## hexagonal Hg₃S₂Se (P6₃mc, no. 186)
PBEsol results
shear modulus (Hill average): 14.85 GPa
Young's modulus (Hill average): 40.95 GPa
elastic constant C11: 77.24 GPa
elastic constant C12: 49.59 GPa
elastic constant C13: 41.03 GPa
elastic constant C33: 89.63 GPa

## monoclinic ordered Zn₀.₅Hg₀.₅Se (Cm, no. 8)
PBEsol results
shear modulus (Hill average): 19.21 GPa
Young's modulus (Hill average): 51.76 GPa
highest zone-centre vibration of the computed cell: 208.5 cm⁻¹
energy of mixing from ZnSe and HgSe in the P63mc structure: 20.29 meV/atom
Poisson's ratio (Hill average): 0.347
longitudinal speed of sound in a polycrystal: 3.444 km/s

## CaLaRhPt (Amm2)
PBEsol results
shear modulus (Hill average): 27.74 GPa
Young's modulus (Hill average): 74.43 GPa
Poisson's ratio (Hill average): 0.341
longitudinal speed of sound in a polycrystal: 3.618 km/s
transverse speed of sound in a polycrystal: 1.776 km/s
elastic Debye temperature: 210.3 K

## trigonal ordered Sn₀.₅Ge₀.₂₅Si₀.₂₅ (P3m1, no. 156)
PET-OMAD-S (machine-learned potential) results
shear modulus (Hill average): 20.03 GPa
Young's modulus (Hill average): 53.15 GPa
elastic constant C11: 74.16 GPa
elastic constant C12: 35.95 GPa
elastic constant C13: 35.44 GPa
elastic constant C33: 102.1 GPa